Computed values

At the r2SCAN level, CuAs2O4 (No. 135) shows an elastic constant C11 of 34.3 GPa, an elastic constant C12 of 27.2 GPa, an elastic constant C13 of 17.8 GPa, an elastic constant C33 of 166 GPa, an elastic constant C44 of 16.8 GPa and an elastic constant C66 of 24.6 GPa.